DFT results

r²SCAN with semicore states predicts that an O atom (bonded to 1 In and 2 Ga at 1.83 to 2.07 Å) in a-InGaZnO (In:Ga:Zn = 2:1:1) (non-defective cell, melt-quench realization 6) (remark: such values missed their lab check; a learned potential made the glass) has a quadrupole coupling C_Q of ¹⁷O of 5.24 MHz.
LAK on r²SCAN geometries gives an O atom (bonded to 2 Ga and 1 Zn; 2.99 Å from the defect) at an O vacancy holding two H (charge 0; as two H on metals; the missing O was bonded to 2 In and 1 Ga; nearest metals Ga at 1.8 Å, In at 2.3 Å, Zn at 2.8 Å, In at 2.9 Å and Zn at 3.5 Å) in melt-quenched amorphous InGaZnO4 (quench rate 270 K/ps) (remark: such values missed their lab check; a learned potential made the glass; includes a lasting rearrangement of the glass) a quadrupole coupling C_Q of ¹⁷O of 5.15 MHz.